DFT results

Calculations on Mg3ZnS4 (P-43m) with optB88-vdW yield an excess enthalpy over a mechanical mixture of F-43m ZnS and F-43m MgS of 8.060 meV atom⁻¹.